Within r²SCAN on r²SCAN+rVV10 geometries, one Ar atom in glassy Zr2Al2O7 (at one cell's bottleneck, in a ring of 4 Al, 1 Zr and 5 O atoms, centred 1.76 Å from the nearest atom of the undisturbed glass, closest contact Ar to O 2.34 Å) (remark: not checked against measurements; a learned potential made the glass; bonds of the glass change; a lower path may be missing) is found to have an ETS − E_gas for permeation (TS: highest point of the easiest path through the glass, gas: free-gas reference state) of 5.85 eV and a diffusion energy barrier ΔE_diff (top of the easiest pathway through the glass, with the lowest-energy site as zero) of 4.29 eV.

Within ωB97M-V//ωB97X-D3(BJ), the gas-phase silylation Ir(acac)3 + SiH4 → Ir(SiH3)(acac)2 + Hacac (Hacac: acetylacetone (enol), acac: acetylacetonate) (remark: not checked against measurements; part of the path wasn't followed, so the barrier may be higher) is found to have a ΔH‡ (298 K, singlet path, vs. separated reactants) of 86.4 kJ mol⁻¹.

Within r²SCAN on r²SCAN+rVV10 geometries, an N atom (bonded to H, and to O and 2 Hf of the surface) of intact adsorbed NH on a-HfO2 with OH coverage of 6.7 nm⁻² (coverage 0.84 per nm²) (remark: one small patch, and a learned potential made the glass; a bond of the surface opens) is found to have a Bader atomic charge q(N) in the electronic ground state of -0.83 e, a Bader atomic charge q(N) in the core-hole final state, hole charge counted of -0.81 e and an extra electrons in the adsorbate's Bader volumes with the core hole relative to the ground state (overestimate of charge transfer) of 0.71.

Ag on Ga's site in CuAu-I ordered InGaAs2 (P-4m2) (In and Ga in alternate (001) planes (the real alloy is mostly random), charge 0, atom: Ga with 4 As at 2.42 to 2.49 Å, 4.3 Å from the defect) was studied in r²SCAN ΔSCF (remark: such values missed their lab check, which had only other elements; the ground state's spin is unsure; one k-point can split like atoms by about 0.3 eV; less sure, as charge may have moved towards the hole), where its ΔEB(Ga 2p) relative to the perfect crystal equals -0.20 eV and its ΔEB(Ga 2p) due to final-state effects (vs. the pristine host) equals -0.04 eV.

An O atom (bonded to 1 Ga and 3 Zn; 2.94 Å from the defect) at an O vacancy holding two H (charge +2; as one H on metal and a hydroxyl; the missing O was bonded to 4 Zn; nearest metals Zn at 1.9 Å, Zn at 2.0 Å, Zn at 2.4 Å, Zn at 2.7 Å and Zn at 3.5 Å) in a-Ga-Zn-O (cation ratio Ga:Zn = 1:5) was studied in r2SCAN (remark: such values missed their lab check; a learned potential made the glass), where its ¹⁷O NMR quadrupolar coupling parameter C_Q equals -2.39 MHz and its asymmetry ηQ of the quadrupole coupling tensor equals 0.51.

Within RPBE, a gold–vacancy defect pair (Au_Ni–V_Ni) in fcc Ni (in the lowest form on its migration path) (remark: this method missed its lab check) is found to have an algebraically smallest eigenvalue of Pij, the elastic dipole tensor (positive if the crystal expands) of 2.1 eV, an intermediate eigenvalue of the elastic dipole tensor (positive for lattice expansion) of 4.7 eV and a P1 (elastic dipole principal values ordered P1 ≥ P2 ≥ P3, positive for dilatation of the crystal) of 5.2 eV.

Within PBEsol, Ti substituting for W at the coincidence interface of tetragonal WSi2(110) with Ti-terminated TiN(111) (one solute atom per 0.71 nm², matched at 4:9 surface cells, rotated by 0.2°, TiN strained by 1.2% and 0.4%) (remark: the same calculation in r2SCAN missed its lab check; an idealized interface, with no sites tried inside the TiN; the conductor would break within itself first) is found to have a Rice-Wang strengthening energy per solute atom (positive = strengthening, negative = embrittling), solute remaining on the WSi2 surface of -0.52 eV.

Within rev-vdW-DF2, CH2OH* dissociation into CH2* and OH* on Ir(100) (remark: not checked against measurements) is found to have a ΔEr (each adsorbed species calculated separately) of -0.60 eV.

Mg on Al's site next to interstitial H in theta-Al2O3 (C2/m) (charge -1, spin 1/2, on the Al site with 6 O at a mean 1.93 Å, about C1 symmetry, nucleus: Al with 4 O at 1.77 to 1.79 Å and 1 H at 1.99 Å, 1.99 Å from the atom with the most spin) was studied in PBEsol on HSE06 geometries (remark: this charge is never the stable one; the sign means little, as η is near 1), where its ²⁷Al nuclear quadrupole coupling constant (NQCC) equals 4.86 MHz.

Within r²SCAN+rVV10, a free-standing (011) film of 8 cation layers cut from monoclinic (P21/c) Hf0.5Zr0.5O2 (Hf and Zr in alternate planes, with 1 HCl taken up on each face per 38 Å² cell) (remark: not checked against measurements; sensitive to the arrangement of H) is found to have a mean bond length of Cl bound to 1 cation (at the face with the higher vacuum level) of 2.40 Å, a mean Bader charge of Cl bound to 1 cation (at the face with the higher vacuum level) of -0.68 e, a mean bond length of oxygen with 3 cation neighbours on the face of higher vacuum level E_vac of 2.10 angstrom, a mean QTAIM charge of O coordinated by 3 cations at the surface with the higher vacuum level of -1.31 e, a mean bond length of OH with 2 nearest-neighbour cations at the face of higher vacuum energy of 2.19 angstrom and a mean q_Bader of OH bound to 2 cations (face with higher E_vac) of -0.67 e.

Within RPBE, a single Zn adatom on bare ZrN(100) (remark: the same calculation in r2SCAN+rVV10 missed its lab check on barriers; the program warned about an electronic state) is found to have a lowest-barrier direction's hop activation energy of 0.029 eV.

Within HSE06 ΔSCF on r²SCAN+rVV10 geometries, a Si atom (bonded to 3 H and Si, and to O of the surface) of intact adsorbed Si2H6 on ZrO2(-111) (monoclinic, clean surface) (coverage 0.75 per nm²) (remark: not checked against measurements; at best metastable, as a reacted form is lower) is found to have a chemical shift ΔEb of the silicon 2p3/2 binding energy relative to silicon bonded to 3 hydrogen atoms and to silicon in Si2H6 vapour of -0.91 eV.